At the DFT-r2SCAN level, a Li$_{Ga}$-Zn$_{Ga}$ pair in α-gallium nitride (spin magnetic moments of 2 and 1 μB in charge states -1 and -2, respectively) (remark: the pair isn't bound at some charges; such values missed their lab check) shows a Franck–Condon energy E$_{FC}$ in final charge state -1, from the ground-state geometry of initial charge state -2 of 0.20 eV, a Huang-Rhys parameter for charge state -1, from the relaxed geometry of charge state -2 of 3.3, an effective vibrational quantum ħΩ at charge -1 along the generalized coordinate Q between charge states -1 and -2 of 31 meV, a Franck–Condon energy E$_{FC}$ in final charge state -2, from the ground-state geometry of initial charge state -1 of 0.23 eV, a Huang-Rhys parameter for charge state -2, from the relaxed geometry of charge state -1 of 3.8 and an effective vibrational quantum ħΩ at charge -2 along the generalized coordinate Q between charge states -1 and -2 of 40 meV.
According to r2SCAN + a Boltzmann size-effect model, In$_4$NiCa in Cmcm (no grain boundaries, completely diffuse surface scattering, orientation average) (remark: not checked against measurements; its bulk resistivity comes from a calculation that missed its lab check) has a ρ(295 K) of a square wire, w = h = 5 nm of 49.7 μΩ·cm, a ρ(295 K) of a square wire, w = h = 10 nm of 32.3 μΩ·cm, a ρ(295 K) of a square wire, w = h = 20 nm of 23.4 μΩ·cm and a ρ(295 K) of a square wire, w = h = 50 nm of 18.2 μΩ·cm.
At the r2SCAN+rVV10 level, the reaction Si-H* + Ta(NMe2)5 → Si-Ta(NMe2)4* + HNMe2 (ligand exchange on a hydrogen-ended surface) on Si(111) with each surface Si atom capped by one hydrogen atom (1.15 nm² surface cell) (remark: not checked against measurements; a higher saddle may lie on the way) shows an activation energy from the adsorbed state of 1.24 eV, a TS energy relative to isolated reactants of 0.64 eV, a backward barrier from an intermediate of 0.49 eV and an overall barrier height including desorption, max(E$_j$ − E$_i$) over all states i and later states j of 1.24 eV.
At the DFT-r2SCAN level, B migration by the interstitial mechanism in IrO2 in P42/mnm (at the highest saddle for diffusion in three dimensions, B next to 2 O, host Ir displaced off the lattice sites) (remark: rough, from a coarse k-mesh) shows a defect relaxation volume of 9.5 Å³.
At the HSE06 on r2SCAN geometries level, an O atom (bonded to 3 Ga at 1.80 to 2.03 Å) in Ga$_2$O$_3$ (amorphous) (quenched sample no. 8, free of defects) (remark: such values missed their lab check; a learned potential made the glass) shows a C_Q(¹⁷O) of 5.19 MHz.
At the HSE06 on r2SCAN geometries level, an In atom (bonded to 6 O at 2.06 to 2.39 Å) in amorphous In-Ga-Zn oxide (In:Ga:Zn = 4:1:1) (defect-free, quenched sample 7) (remark: such values missed their lab check, which had only other elements; a learned potential made the glass; the sign means little, as η is near 1) shows a QCC C_Q for In-115 of 146 MHz.
According to RPBE, a single Ir adatom at a B step (with a triangular microfacet) of Zr(0001) (remark: the program warned about an electronic state; the slab's magnetism may be an artefact) has an energy at the lower step edge relative to the terrace of -0.396 eV.
At the r2SCAN+rVV10//rev-vdW-DF2 level, the reaction Al(CH$_3$)$_2$ClF* + ZrF$_3$* → Zr(CH$_3$)F$_3$* + Al(CH$_3$)ClF* on D0₂₃-structured ZrAl$_3$(110) with Al termination (remark: the same calculation in rev-vdW-DF2 missed its lab check; the saddle is only one stage's, and another may be higher; the barrier may be too low, as DFT didn't follow the whole path; DFT didn't follow the whole path) shows a ΔE‡ from the separately adsorbed reactants of 0.88 eV.
At the rev-vdW-DF2 level, adsorbed Ta(CH$_3$)(NH) on ε-TaN(10$\bar{1}$1) (N termination) shows a shortest Ta–N bond length between adsorbate and surface of 2.06 Å, a nearest-neighbor distance from adsorbate Ta to surface Ta of 2.79 Å, a shortest N–Ta bond length between adsorbate and surface of 2.15 Å, an internal Ta-C bond length of the adsorbate of 2.17 Å, a longest carbon-hydrogen bond length in the adsorbate of 1.11 Å and an internal Ta-N bond length of the adsorbate of 2.02 Å.
According to BEEF-vdW on rev-vdW-DF2 geometries, an ordered monolayer of the phosphonic acid C4H11O3P (R-PO(OH)2 → RPO3H* + ½ H2, R = butyl) on bare Pd(111) surface (coverage 5.09 molecules nm⁻², 1 per surface cell) (remark: this kind of calculation missed its lab check; r2SCAN+rVV10's magnetism here may be an artefact; such changes were mostly too negative) has a change in work function after coating (Δφ) of -1.46 eV.
According to DFT-r2SCAN, Co on In's site in ZnInGaO4 in R3m has a nearest-neighbour Co–O distance, charge state +1 of 1.93 Å, an off-center distance of the Co dopant, charge state +1 of 0.02 Å, a nearest-neighbour Co–O distance, charge state 0 of 1.98 Å, an off-center distance of the Co dopant, charge state 0 of 0.03 Å, a nearest-neighbour Co–O distance, charge state -1 of 2.14 Å and an off-center distance of the Co dopant, charge state -1 of 0.00 Å.
At the harmonic transition-state theory on RPBE//rev-vdW-DF2 level, the MoO$_2$(acac)2* to MoO(acac)2* + O* conversion on the (110) surface of molybdenum precovered with 14.3 aluminum atoms per nm² (1.75 nm² cell, acac: acetylacetonate) (remark: no saddle, as the path falls straight to the products; may be too fast, as any rise to the separated fragments isn't counted) shows a log10 of the rate constant of the forward reaction in s⁻¹ at 200 °C of 13.0, a log10 of the rate constant of the forward reaction in s⁻¹ at 300 °C of 13.1, a log10 of the rate constant of the forward reaction in s⁻¹ at 400 °C of 13.1 and a log10 of the reaction probability per incident gas molecule at 300 °C of 0.0.
According to DD-r2SCAN, F on O's site next to Ga on Mg's site in MgO in Fm-3m (in its lowest form at each charge) (remark: the pair may not be bound; not checked against measurements) has a lowest principal value of the defect elastic dipole, q = +2, Fermi energy at the valence-band maximum (expansion positive) of 2.8 eV, an intermediate principal value of the elastic dipole tensor (positive = expansive) for charge state +2, Fermi level at the VBM of 2.8 eV and a P$_{max}$(q = +2, E$_F$ = E$_{VBM}$), largest eigenvalue of the elastic dipole tensor (positive = expansion) of 5.3 eV.
According to r2SCAN+rVV10, a short-circuited Ru(0001)/HfO$_2$(111)/Ru(0001) capacitor with a polar Pca2_1 film (6 cation planes thick, hcp Ru strained to fit the film, abrupt single-domain model, polarization counted from cubic fluorite, with 1/2 H added for each outermost cation at its top interface, polarized away from the top interface, planes counted from the interface that the polarization points away from) (remark: not checked against measurements) has an average Bader charge of the cations in cation plane 1 of 2.60 e, an average Bader charge of the cations in cation plane 2 of 2.66 e, an average Bader charge of the cations in cation plane 3 of 2.66 e, an average Bader charge of the cations in cation plane 4 of 2.66 e, an average Bader charge of the cations in cation plane 5 of 2.66 e and an average Bader charge of the cations in cation plane 6 of 2.52 e.
According to r2SCAN+rVV10, the removal of one surface atom as NbF5(g) on F-covered Nb(110) at a coverage of 13.0 F atoms/nm², starting from the clean surface (surface unit cell of 0.92 nm²) (remark: not checked against measurements; an upper bound) has a removal energy of the most easily removed site found, with surface species providing any ligands of 8.70 eV.
At the DFT-r2SCAN level, an O atom (bonded to 1 Ga and 2 Zn; 3.66 Å from the defect) at an O vacancy holding one H (charge -1; as H on metal; the missing O was bonded to 1 Ga and 3 Zn; nearest metals Zn at 1.5 Å, Ga at 1.7 Å, Zn at 2.0 Å, Zn at 2.3 Å and Ga at 3.4 Å) in amorphous In-Ga-Zn oxide (In:Ga:Zn = 1:3:6) (remark: such values missed their lab check; a learned potential made the glass; metals trap two of the electrons, and in HSE06 such forms are almost never as stable as charge +1) shows a C_Q(¹⁷O) of 4.38 MHz and an asymmetry parameter η of the electric field gradient tensor of 0.76.